Within DFT-LDA, Ni₂CoMn (Pmmm) (remark: doubtful: it includes the strain energy of another functional's geometry) is found to have a formation energy from the elements of 0.0 eV/atom.
Within DFT (PBEsol), a two-dimensional (2D) nanosheet of zirconium nitride chloride (uniaxial strain of +1.5% in the sheet plane, transverse to the shortest primitive vector, no Poisson relaxation) (remark: without LO-TO splitting) is found to have a maximum zone-center phonon frequency (no LO-TO splitting) of 661 cm^-1.
In₂Pd₃Ag₃Au₂ (Pm) (Pm configuration, 58% heteroatomic pairs) was studied in DFT (PBEsol), where its density ρ equals 12.38 g cm⁻³, its average nearest-neighbour interatomic distance equals 2.774 Å, its length of lattice vector a equals 5.074 Å, its cell length b equals 2.982 Å, its c-axis length equals 11.35 Å and its lattice angle β of the conventional cell equals 98.42 degrees.
SnGe₁₁ (P3m1) was studied in DFT (PBE), where its cell volume per atom equals 25 Å³ per atom.
ordered Ta₀.₅Nb₀.₅N (Pmma) (-1% strain applied along the [010] axis) was studied in DFT (PBE), where its electronic density of states near the Fermi level (within about 0.2 eV) equals 0.184 states/eV per atom, its energy difference ΔE with respect to the unstrained lattice equals 1.855 meV/atom and its axial stress under uniaxial loading (tensile positive) equals -5.204 GPa.
Within hybrid DFT (HSE06), TiSi₂O₆ (C222) (at a pressure of 3 GPa) is found to have a calculated lowest direct band-gap energy E_dir of 6.031 eV.
GaTiLa₂O₆ (P4/mmm) (at a pressure of 10 GPa) was studied in DFT (PBEsol), where its relative change in volume ΔV/V_0 equals -4.520 %.
Within r²SCAN+rVV10, TiTaAl2 (Pmmm) (at 1.5 GPa) is found to have an electronic density of states near the Fermi level (within about 0.2 eV) of 0.551 states/eV per atom and a Fermi velocity averaged over the Fermi surface of 4.692 10⁵ m/s.
A two-dimensional (2D) nanosheet of SnZrSe₄ was studied in DFT (PBEsol), where its electron work function equals 5.9 eV.
HgInAsS₃ (Cc) ((001)-plane biaxial strain: +0.75%) was studied in DFT (PBE), where its distance from As to its farthest first-shell neighbor equals 2.357 Å and its ε_⊥ (normal to the (001) plane) equals -1.137 %.
Cs4Cr2S5 (Cm) was studied in DFT (PBEsol), where its cell volume per atom equals 39 Å³ per atom.
Si₂CGe (Pm) (+1.6% strain applied along the [001] axis) was studied in DFT (PBEsol), where its cell volume per atom equals 15 Å³ per atom.